Q: What does r2SCAN give for Ti<sub>3</sub>CoZn<sub>2</sub> in P4/mmm, No. 123?
A: The mean Bader charge on titanium atoms is 1.16 e, the mean Bader charge on cobalt atoms is -1.34 e and the mean Bader charge on zinc atoms is -1.08 e.

Task: estimate the r²SCAN+rVV10 result for PbInSe<sub>2</sub>Br in P2<sub>1</sub>/m, No. 11.
Answer: average Bader volume per Pb atom 29.6 Å³, average Bader volume per In atom 18.8 Å³, average Bader volume per Se atom 32.1 Å³ and average Bader volume per Br atom 39.4 Å³

Task: estimate the r2SCAN result for Sc2Zr3Zn2 in R3m.
Answer: ε<sub>2</sub>^inter(0.5 eV) 89, ε<sub>2</sub>^inter(0.75 eV) 48, ε<sub>2</sub>^inter(1 eV) 44, ε<sub>2</sub>^inter(1.25 eV) 31, ε<sub>2</sub>^inter(1.5 eV) 33 and ε<sub>2</sub>^inter(2 eV) 29

Q: What does r2SCAN give for TaNb2W3 in P4/mmm?
A: The R(450 nm) is 52 %, the R(550 nm) is 51 %, the R(633 nm) is 57 % and the R(650 nm) is 59 %.

Q: What does HSE06 give for Mg<sub>2</sub>VI<sub>6</sub> in P-31m, No. 162?
A: The calculated direct gap E<sub>g</sub>^dir is 4.02 eV and the calculated energy gap including spin-orbit interaction is 3.93 eV.

Q: What does r2SCAN give for SmAgPb in P6<sub>3</sub>mc, No. 186?
A: The bulk modulus B<sub>0</sub> is 70 GPa.

Q: What does r2SCAN give for Y<sub>3</sub>RhAg<sub>2</sub>In<sub>3</sub> in P-62m, No. 189?
A: The zz component of the Y electric-field-gradient tensor in its principal axis system is 1.25 ×10²¹ V/m², the quadrupole asymmetry parameter for yttrium is 0.68, the zz component of the Rh electric-field-gradient tensor in its principal axis system is 5.55 ×10²¹ V/m², the quadrupole asymmetry parameter for rhodium is 0.00, the zz component of the Ag electric-field-gradient tensor in its principal axis system is 9.52 ×10²¹ V/m² and the quadrupole asymmetry parameter for silver is 0.00.

Task: estimate the r²SCAN+U result for ZnMnGeO<sub>4</sub> in Pnma, No. 62.
Answer: per-atom electron population of the occupied Ge(4p) states 1.0, band center ε_4p − E<sub>VBM</sub> of occupied Ge states -5.32 eV, per-atom electron population of the occupied O(2p) states 5.2 and band center ε_2p − E<sub>VBM</sub> of occupied O states -3.82 eV